Computed values

free-standing TiO<sub>2</sub> in the rutile structure (P42/mnm, (110) slab, thickness = 6 cation layers) (p(2×1), clean surfaces, 2 substitutional Gd at Ti sites with 1 O vacancy per 38 Å² cell, dopants in the surface cation layer) was studied in one-shot HSE06 on r2SCAN+rVV10 orbitals and geometries (remark: the same calculation in r2SCAN+rVV10 missed its lab check; includes a lasting rearrangement of the host), where its segregation energy relative to the film center (negative if favorable) equals -0.363 eV per Gd.
Within r2SCAN+rVV10, rock-salt GaN co-doped with 8.33 at.% Ca and 4.17 at.% Nb (cation basis) (fully relaxed Ga<sub>42</sub>Ca<sub>4</sub>Nb<sub>2</sub>N<sub>48</sub> supercell, one special quasi-random structure) (remark: this method missed its lab check) is found to have an energy referenced to the wurtzite polymorph of 685.3 meV per formula unit.
Within HSE06, diffusion of the B interstitial or interstitialcy along the Σ5 (310)[001] symmetric tilt grain boundary in diamond-cubic Si (Q = +1) (remark: not checked against measurements; no finite-size charge correction) is found to have a ΔE<sub>m</sub> ([001]) of 0.86 eV, a ΔE<sub>m</sub> ([1-30]) of 0.83 eV and an excess migration barrier over bulk for the easiest direction of 0.06 eV.
Within r2SCAN molecular dynamics, one impact of a neutral 25 eV Ar atom on m-HfO<sub>2</sub>(001) (bare, reconstructed) (incident normal to the surface, aimed at a point 0.1 Å from the highest Hf atom, on a line 1.72 Å from O at the top and 0.10 Å from Hf 0.9 Å under the top, slab at 0 K, depths below the host's highest atom, with negative values above it) (remark: one trajectory, not a mean) is found to have a projectile kinetic energy at 39.9 fs of 10.95 eV, a projectile kinetic energy at 48.6 fs of 12.13 eV, a projectile kinetic energy at 57.1 fs of 12.18 eV and a projectile kinetic energy at 65.6 fs of 12.17 eV.
Within r2SCAN+rVV10, the reaction N-H* + N-Al(NH2)2* → (N)2Al(NH2)* + NH3 (condensation; following N-H* + AlMe3 → N-AlMe2* + CH4 and then N-AlMe2* + NH3 → N-AlMe(NH2)* + CH4 and then N-AlMe(NH2)* + NH3 → N-Al(NH2)2* + CH4; the grafted Al is bonded to one N and two NH2 of the surface) on (0001) face of β-Si<sub>3</sub>N<sub>4</sub> bearing 6.0 NH<sub>2</sub> and 6.0 NH per 100 Å² (1.50 nm² supercell) (remark: not checked against measurements; the path ends above the lowest product, and the step's own rise may be far lower) is found to have an overall kinetic barrier (largest E<sub>later</sub> − E<sub>earlier</sub> over all pairs of states, counting desorption) of 1.32 eV.
Within HSE06 on r2SCAN geometries, an O atom (bonded to 4 Zn at 1.93 to 1.99 Å) in gallium zinc oxide (amorphous, 1 Ga per 2 Zn) (pristine, quenched model 3) (remark: such values missed their lab check; a learned potential made the glass) is found to have a C_Q(¹⁷O) of -2.27 MHz.
Within optB88-vdW//rev-vdW-DF2, Si<sub>3</sub>H<sub>8</sub> at Si-terminated MoSi<sub>2</sub>(112) (tetragonal polymorph) precovered by 1.8 C<sub>6</sub>H<sub>6</sub> per nm² (surface cell area 1.65 nm²) (remark: the same calculation in rev-vdW-DF2 missed its lab check on clean surfaces) is found to have an adsorption energy (negative values indicate binding) of -0.84 eV.
gaseous Cu(acac)(NMe3) (name: (acetylacetonato)(trimethylamine)copper) was studied in ωB97M-V//ωB97X-D3(BJ), where its Cu 3d AO contribution to the ionized MO (vertical ionization) equals 57 %, its O 2p AO contribution to the ionized MO (vertical ionization) equals 24 %, its Cu 4s AO contribution to the ionized MO (vertical ionization) equals 7 % and its hole-orbital RMS radius (vertical ionisation) equals 1.6 angstrom.
The etch step (*O)3SiF + HCl(g) → (*O)2SiClF + *OH (HCl breaking the Si-O back bond; once the site has reacted with 1 HF) on α-quartz SiO<sub>2</sub>(0001) with a bare, siloxane-reconstructed surface (1.44 nm² surface cell) was studied in transition-state theory on RPBE//r2SCAN+rVV10 (remark: r2SCAN+rVV10 missed its lab check on barriers), where its decadic logarithm of the barrier-crossing frequency per vacant site in s⁻¹ from the gas at 1 Torr and 25 °C equals -23.3, its decadic logarithm of the barrier-crossing frequency per vacant site in s⁻¹ from the gas at 1 Torr and 250 °C equals -12.4 and its decadic logarithm of the barrier-crossing frequency per vacant site in s⁻¹ from the gas at 1 Torr and 600 °C equals -6.4.
Within harmonic transition-state theory on optB88-vdW//rev-vdW-DF2, the reaction hfac* → CF2C(O)CHC(CF3)O* + F* on Al/Cu-terminated η2-CuAl(001) (axes b < c < a) (hfac: hexafluoroacetylacetonate) (remark: the same calculation in rev-vdW-DF2 missed its lab check on barriers) is found to have a log₁₀ of the forward rate constant k<sub>f</sub> (s⁻¹) at 200 °C of 12.7, a log₁₀ of the forward rate constant k<sub>f</sub> (s⁻¹) at 300 °C of 12.7, a log₁₀ of the forward rate constant k<sub>f</sub> (s⁻¹) at 400 °C of 12.7 and a lg(k<sub>rev</sub>/s⁻¹) at 300 °C, site-normalised, unit coverages of -5.4.
Within PBEsol, the band of the antisymmetric N-C stretch of CH3 bonded to N (mixed with the rock of CH3 bonded to N; the higher in wavenumber of 2 such; 2 modes per cell) at the reacting site after the step Hf(NMe2)4 → Hf(NMe2)3* + NMe2* on GaN(10-10) (bare) (cell area 1.0 nm²) (remark: not checked against measurements; the product may have lower forms; rough, from few k-points) is found to have an absolute IR intensity A per cell (E ∥ surface, both directions summed) of 110 km/mol.
The band of the symmetric Ti-N stretch of N bonded to two C and Ti (one mode per cell) at the reacting site after the step Ti(NMe2)4 → Ti(NMe2)3* + NMe2* on Ru(0001) with 0.25 ML of O in hcp hollows, (2×2) (cell area 1.0 nm²) was studied in rev-vdW-DF2 (remark: such values missed their lab check in r2SCAN+rVV10; the product may have lower forms), where its wave number (harmonic) equals 538 1/cm.
Within PBE0-D3(BJ) on r2SCAN+rVV10 geometries, one NO molecule in OH-containing amorphous SiO<sub>2</sub> (OH/Si molar ratio 1/6, cell composition Si<sub>36</sub>O<sub>75</sub>H<sub>6</sub>) (at the minimum-energy site of one simulation cell, centre 3.09 Å from the closest atom of the guest-free glass, closest contact N···H = 2.79 Å) (remark: not checked against measurements; the glass is a bond-switching model; the search can miss sites where the gas takes an electron or reacts) is found to have a solution energy E<sub>sol</sub> (gas-phase reference, negative = bound) of -0.26 eV.
the splitting of surface-bound CH<sub>2</sub> into surface-bound CH and H on the Al/Ir-terminated (110) face of IrAl already carrying 5.9 Al(CH<sub>3</sub>) adsorbates per square nanometer (surface cell area 1.02 nm²) was studied in harmonic transition-state theory on optB88-vdW//rev-vdW-DF2 (remark: the same calculation in rev-vdW-DF2 missed its lab check on clean surfaces' barriers; the layer rearranges into a higher form than its reference, and a lower one may exist; may be too fast, as any rise to the separated fragments isn't counted), where its log₁₀ of the forward rate constant k<sub>f</sub> (s⁻¹) at 200 °C equals 5.9, its log₁₀ of the forward rate constant k<sub>f</sub> (s⁻¹) at 300 °C equals 7.2 and its log₁₀ of the forward rate constant k<sub>f</sub> (s⁻¹) at 400 °C equals 8.1.
gaseous NbF5(CO) (name: carbonylpentafluoroniobium) was studied in G0W0@ωB97X-D3(BJ)//ωB97X-D3(BJ) (remark: not checked against measurements), where its ionisation energy of occupied level 1, counted from the highest, degenerate levels grouped equals 14.5 eV, its ionisation energy of occupied level 2, counted from the highest, degenerate levels grouped equals 14.9 eV, its ionisation energy of occupied level 3, counted from the highest, degenerate levels grouped equals 15.2 eV, its ionisation energy of occupied level 4, counted from the highest, degenerate levels grouped equals 15.8 eV, its ionisation energy of occupied level 5, counted from the highest, degenerate levels grouped equals 16.5 eV and its ionisation energy of occupied level 6, counted from the highest, degenerate levels grouped equals 17.2 eV.
Within PBEsol ΔSCF on r2SCAN+rVV10 geometries, a Pt atom (bonded to 4 C, and to 3 Rh of the surface) of intact adsorbed Pt(MeCp)Me3 on bare Rh(111) (coverage 1.01 per nm²) (remark: its lab check passed, but had no case like this; partly dissociated, with a bond stretched by over 18%; its calibration, in a metal, may not carry over; less sure for a transition metal in a compound) is found to have an E<sub>B</sub>(Pt 4f7/2) (E<sub>F</sub> = 0, calibrated to one experimental line) of 72.25 eV.
The reaction Hf-O + NH3 → Hf-NH2 + H-O of one molecule with one Hf-O bond in a-Hf<sub>2</sub>Si<sub>2</sub>O<sub>5</sub>N<sub>2</sub> (breaking one 2.02 Å bond, chosen for its low saddle-point energy, between an attacked Hf with 6 O ligands and a leaving O linking 2 Hf at an angle of 104°) was studied in transition-state theory on r2SCAN+rVV10 (remark: not checked against measurements; a learned potential made the glass; other bonds change too; may be several orders of magnitude too high; the search is unsure in glasses with a metal; rough, as the saddle's unstable mode wasn't resolved; includes a lasting rearrangement of the glass; no tunnelling or back reaction), where its common logarithm of the rate per bond in s⁻¹ at sorption equilibrium with 1 bar of gas at 25 °C equals 7.2.
Within RPBE+D4, diffusion of the Mo vacancy along the coincidence interface of tetragonal MoSi2(110) with two sheets of graphene (coincidence lattice of 4:13 surface meshes, azimuthal rotation 13.9°, graphene strained by 2.1% and 1.8%) (remark: the same calculation in r2SCAN missed its lab check; an idealized interface) is found to have a ΔE<sub>m</sub> ([-111]) of 2.63 eV and an in-plane hopping barrier perpendicular to [-111] of 2.63 eV.
Within DD-PBE0 on HSE06 geometries, Al on La's site next to F on O's site in hexagonal La2O3 in P-3m1 (charge 0, spin 1/2, on the O site with 6 La at a mean 2.73 Å, about C1 symmetry) (remark: the cell is far too small for this state) is found to have a spin population summed over all Al atoms of 0.00 electrons, a spin population summed over all F atoms of 0.00 electrons, a spin population summed over all La atoms of 0.54 electrons and a spin population summed over all O atoms of 0.45 electrons.
Within r2SCAN-D4/SMD//B3LYP-D4, oxidation of Si(SiH<sub>3</sub>)<sub>3</sub>-H at its Si-H bond by H<sub>2</sub>O<sub>2</sub> with added HF in aqueous solution (cluster model of Si) (concerted oxidation pathway, 3 extra explicit waters, 1 mol L⁻¹ pre-associated etchant) (remark: this method missed its lab check) is found to have a relative Gibbs free energy of the TS (separated reactants = 0, 25 °C, forms Si-O and H-O, breaks Si-H and O-O, transfers 4 H) of 103.9 kJ mol⁻¹.
The reaction N-H* + SiH2Cl2 → N-SiH2Cl* + HCl (first ligand exchange) on TiN(111), with a full layer of NH in the places of the next N (0.93 nm² cell) was studied in transition-state theory on rev-vdW-DF2//r2SCAN+rVV10 (remark: r2SCAN+rVV10 missed its lab check on barriers), where its log10 of the number of barrier crossings per second per free site from the gas at 1 Torr, 100 °C equals -2.4, its log10 of the number of barrier crossings per second per free site from the gas at 1 Torr, 200 °C equals -1.7, its log10 of the number of barrier crossings per second per free site from the gas at 1 Torr, 300 °C equals -1.2, its log10 of the number of barrier crossings per second per free site from the gas at 1 Torr, 400 °C equals -0.8, its log10 of the rate constant in s⁻¹ from the adsorbed state at 100 °C equals 4.9 and its log10 of the rate constant in s⁻¹ from the adsorbed state at 200 °C equals 6.3.
An In atom (bonded to 5 O; to 6 O without the defect; 3.93 Å from the defect) at an O vacancy holding two H (charge +2; as one H on metal and a hydroxyl; the missing O was bonded to 1 In and 2 Zn; nearest metals Zn at 1.9 Å, Zn at 2.0 Å, In at 2.1 Å, In at 3.3 Å and Ga at 3.4 Å) in amorphous 3:1:2 indium-gallium-zinc oxide was studied in HSE06 on r2SCAN geometries (remark: such values missed their lab check, which had only other elements; a learned potential made the glass), where its ¹¹⁵In quadrupolar coupling constant C_Q equals 282 MHz.
Within optB88-vdW on rev-vdW-DF2 geometries, an ordered monolayer of the carboxylic acid C12H24O2 (R-COOH → RCOO* + ½ H2, R = undecyl) on bare Al(111) substrate (grafting density 3.63 molecules/nm², 1 per simulation cell) (remark: not checked against measurements; a thicker slab binds a little more weakly) is found to have a reaction energy per molecule relative to the uncoated surface and gas-phase molecules (negative = favorable) of -3.09 eV.
Mo_i in amorphous Sc<sub>2</sub>O<sub>3</sub> (q = +4, mean over supercells) was studied in HSE06 on r2SCAN geometries (remark: not checked against measurements; a learned potential made the glass; a lower path may be missing), where its migration barrier over 10 Å from the lowest-energy site equals 5.57 eV.